Simulation summary

DD-r2SCAN predicts that an iridium interstitial in hexagonal GaN (lowest-energy configuration for each charge state) (remark: not checked against measurements) has a lowest principal value of the elastic dipole (positive if it expands the crystal) (charge +1, Fermi level at the valence band top) of 25.8 eV, a middle principal value of the elastic dipole (positive if it expands the crystal) (charge +1, Fermi level at the valence band top) of 26.9 eV and a highest principal value of the elastic dipole (positive if it expands the crystal) (charge +1, Fermi level at the valence band top) of 33.0 eV. GGA-PBEsol gives a hydrogen interstitial in zincblende AlAs (minimum-energy geometry along the jump path) (remark: not checked against measurements) a lowest principal value of the elastic dipole (positive if it expands the crystal) (charge -1, Fermi level at the valence band top) of -2.4 eV, a middle principal value of the elastic dipole (positive if it expands the crystal) (charge -1, Fermi level at the valence band top) of 0.0 eV and a highest principal value of the elastic dipole (positive if it expands the crystal) (charge -1, Fermi level at the valence band top) of 1.0 eV. DD-r2SCAN gives an yttrium–oxygen divacancy in cubic Y2O3 (Ia-3) (lowest-energy configuration for each charge state) (remark: the supercell may bias an open shell's anisotropy; not checked against measurements) a lowest principal value of the elastic dipole (positive if it expands the crystal) (charge -2, Fermi level at the valence band top) of 5.3 eV, a middle principal value of the elastic dipole (positive if it expands the crystal) (charge -2, Fermi level at the valence band top) of 7.6 eV and a highest principal value of the elastic dipole (positive if it expands the crystal) (charge -2, Fermi level at the valence band top) of 16.1 eV. r²SCAN predicts that a carbon interstitial in monoclinic Ga2O3 (lowest-energy configuration for each charge state) (remark: not checked against measurements) has a lowest principal value of the elastic dipole (positive if it expands the crystal) (charge +4, Fermi level at the valence band top) of 6.2 eV, a middle principal value of the elastic dipole (positive if it expands the crystal) (charge +4, Fermi level at the valence band top) of 19.5 eV and a highest principal value of the elastic dipole (positive if it expands the crystal) (charge +4, Fermi level at the valence band top) of 24.6 eV.